Computed values

CrPtNi6 (space group Fmmm, #69) by PBEsol => cell volume per atom 11.1 Å^3/atom
Pd2S3 (space group Pmmn), sheet, 1 layer by r²SCAN+D3(BJ) => E_vac − E_CBM 4.60 eV
HfWCr4 (space group F-43m, #216), Cu replacing Cr, 1/16 substitution by BLYP => density of states within about 0.4 eV of the Fermi energy 1.009 states/eV per atom
Co2Ag3Cu (space group P3m1) by BEEF-vdW (remark: doubtful: it includes the strain energy of another functional's geometry) => formation energy from the elements 0.37 eV/atom
hafnon (HfSiO4), Na replacing Hf, 1/6 substitution by PBEsol => substitution energy E_sub 13.33 eV
Sc3ZrO (space group Pm-3m, #221), neutral native Sc interstitial, 35-site supercell by r2SCAN => density of states within about 0.4 eV of the Fermi energy 1.050 states/eV per atom
Ca2SiS4 (010) (space group Fddd, #70), 11.9 Å slab by N12 => ionization potential 5.75 eV
Mg2Pb5S4Se3 (space group Cm, #8), Bi replacing Se (site 2 of 3), 1/9 substitution by BEEF-vdW => computed widest DOS gap near the Fermi level EF 0.507 eV, computed energy gap between occupied and unoccupied states 0.000 eV
BaCdOPo (space group P6_3mc, #186) by PBEsol => bulk elastic modulus 40 GPa
La2AgIr3Ge4 (space group C222, #21), neutral native La interstitial, 30-site supercell by BEEF-vdW => density of states within about 0.4 eV of the Fermi energy 0.559 states/eV per atom
V7Pt (space group I4/mmm) by r2SCAN => density of states within about 0.4 eV of the Fermi energy 0.863 states/eV per atom
Mn3GeSn2 (space group P6/mmm, #191), Mg replacing Sn, 1/12 substitution by r2SCAN => substitution energy E_sub 0.49 eV
Mo5B3 (space group Fmmm), S substituting for B (10-fold site), 1 in 12 by PBEsol => density of states within about 0.4 eV of the Fermi energy 0.556 states/eV per atom
Ca2PtAs2, slab model of the (001) surface, film thickness ~10 Å, plane indexed on the ordered lattice, Sb replacing the outermost As atoms by HSE06 => vacuum work function 4.93 eV
CsCdZn3As3 (space group Pmm2, #25), neutral As vacancy (next to 2 Cd and 2 Zn), 32-site supercell by r²SCANh => computed widest DOS gap near the Fermi level EF 0.512 eV, computed energy gap between occupied and unoccupied states 0.000 eV
TaCrAlC (10-10) (space group P6_3mc, #186), 12.9 Å slab by r2SCAN (remark: doubtful: differences from other cells or methods may come from unequal k-meshes, smearings or other settings) => maximum local spin moment 2.729 μ_B
CoNi4Cu5 (100) (space group C2/m, #12), 12.4 Å slab by MACE-MPA-0 (machine-learned potential) => surface formation energy 1.90 J/m^2
MnTa2S4Se2 (space group P3m1, #156), vanadium replacing Ta (site 1 of 2), 1/8 substitution by r²SCAN+rVV10 (remark: not the ground state) => substitution energy E_sub 0.41 eV
CoPtCu (space group P4mm), (110) surface, 5.7 Å film by WC => net magnetic moment μ 0.70 μ_B/atom
Pd2AuAg2In2 (100) (space group C2/m, #12), 9.1 Å slab by HSE06 (remark: doubtful: it includes the strain energy of another functional's geometry) => surface formation energy 0.97 J/m^2
Ga6P5Sb (space group Cm) by PBE0 => computed energy gap 1.87 eV
2H-MoSe2, vanadium replacing Mo, with 12.5% vanadium by PBEsol+DMFT => max. long-lived d moment (PM state) 0.231 μ_B, max. instantaneous d moment 1.812 μ_B
Fe2CoAl (space group Pmmm, #47) by vdW-DF2 => density of states within about 0.4 eV of the Fermi energy 0.771 states/eV per atom, electron spin polarization in an energy window around EF -16.64 %, maximum local spin moment 2.416 μ_B
Nb5Al3, (101) film, about 11 Å thick, with Hf for the outermost Nb by PBEsol => vacuum work function 3.97 eV